Calculated properties

[r²SCAN+rVV10 with HSE06 band edges] BaCu2S2 (101)/NaYS2 (0001) heterointerface: valence band offset of BaCu2S2 with respect to NaYS2 = 2.09 eV, conduction band offset of BaCu2S2 with respect to NaYS2 = 0.94 eV
[r²SCAN+rVV10 with HSE06 band edges] cubic CdSe (110)/Sr3GeO (100) heterointerface: valence band offset of CdSe with respect to Sr3GeO = -1.24 eV, conduction band offset of CdSe with respect to Sr3GeO = -0.51 eV
[r²SCAN+rVV10 with HSE06 band edges] Pnma YF3(010) on F-43m ZnTe(110): valence band offset of YF3 with respect to ZnTe = -5.51 eV, conduction band offset of YF3 with respect to ZnTe = 2.77 eV
[r²SCAN+rVV10 with HSE06 band edges] TiO2 (100) (P42/mnm)/AlSb (110) heterointerface: valence band offset of TiO2 with respect to AlSb = -3.01 eV, conduction band offset of TiO2 with respect to AlSb = -1.19 eV
[r²SCAN+rVV10 with HSE06 band edges] R-3m Bi2Se3(0001) on I-42m Cu2CdSiTe4(110): valence band offset of Bi2Se3 with respect to Cu2CdSiTe4 = -0.73 eV
[r²SCAN+rVV10 with HSE06 band edges] F-43m NbFeSb(110) on I41/amd TiO2(101): valence band offset of NbFeSb with respect to TiO2 = 2.75 eV, conduction band offset of NbFeSb with respect to TiO2 = 0.41 eV
[r²SCAN+rVV10 with dielectric-dependent hybrid r²SCAN band edges] I-42d CdSnP2(100) on F-43m CuI(100), fit 2 (remark: not checked against measurements): valence band offset of CdSnP2 with respect to CuI = 0.41 eV, conduction band offset of CdSnP2 with respect to CuI = -1.24 eV
[r²SCAN+rVV10 with HSE06 band edges] InGaAs2 (001) [zincblende (100)]/MgSe (100) heterointerface: valence band offset of InGaAs2 with respect to MgSe = 1.43 eV, conduction band offset of InGaAs2 with respect to MgSe = -0.55 eV
[r²SCAN+rVV10 with HSE06 band edges] I4/mmm BaO2(001) on Fm-3m KH(100): valence band offset of BaO2 with respect to KH = -0.17 eV, conduction band offset of BaO2 with respect to KH = -0.82 eV
[r²SCAN+rVV10 with HSE06 band edges] MgF2 (100)/rhombohedral Al2O3 (01-12) heterointerface: valence band offset of MgF2 with respect to Al2O3 = -2.38 eV, conduction band offset of MgF2 with respect to Al2O3 = -0.94 eV
[r²SCAN+rVV10 with HSE06 band edges] InSe (0001) (P-6m2)/K2PdCl6 (111) heterointerface: valence band offset of InSe with respect to K2PdCl6 = 1.89 eV, conduction band offset of InSe with respect to K2PdCl6 = 0.86 eV
[r²SCAN+rVV10 with HSE06 band edges] R-3 BaSnF6(11-20) on R3m Sb2TeSe2(0001): valence band offset of BaSnF6 with respect to Sb2TeSe2 = -6.05 eV, conduction band offset of BaSnF6 with respect to Sb2TeSe2 = 1.19 eV